DFT results

DFT-r2SCAN predicts that tetragonal barium manganese arsenide (BaMn2As2) (I4/mmm) has a shear modulus of 30 GPa and a Young's modulus of 74 GPa.
derived from r2SCAN and from the RPA on formation and cohesion (on r2SCAN's orbitals) gives V2B (I4/mcm) an excess of the RPA's formation energy over the functional's of 0.038 eV per atom.
DFT-HSE06 predicts that dmitryivanovite (calcium monoaluminate) has a calculated least direct gap of 6.30 eV.
r2SCAN+U gives orthorhombic iron(III) tellurate (Fe2TeO6) (Pbcn) a shear modulus of 95.9 GPa and a Young's modulus of 248 GPa.
r2SCAN+rVV10 gives NaGaTe2 (I-42d) a density of 4.39 g/cm³ and a cohesive energy of 2.98 eV/atom.
r2SCAN+U predicts that γ-Fe2WO6 has a shear modulus of 85 GPa and a Young's modulus of 224 GPa.
r2SCAN+rVV10 gives tetragonal Si2BP (I-42d) a calculated band gap of 0.51 eV.
r2SCAN+U gives Ni2GeO4 (Fd-3m) a shear modulus of 91.4 GPa and a Young's modulus of 239 GPa.
DFT-r2SCAN gives monoclinic AgAsO2 (C2) an energy of formation of -0.89 eV/atom.
DFT-r2SCAN gives orthorhombic Mg7Pt2Au2 (Imm2) (remark: the crystal is unstable) an energy to give off solid Mg of 0.26 eV per Mg atom.
DFT-r2SCAN predicts that KTlSe3 (P21/c) (remark: the crystal is unstable) has an energy to give off solid Se of -0.22 eV per Se atom.
r2SCAN+D4 predicts that the (211) C15 Au2Bi surface has a work function of 4.52 eV.